DFT results

GaAlP2 in Pmn21
functional: DFT-LDA
formation enthalpy: -0.5 eV atom⁻¹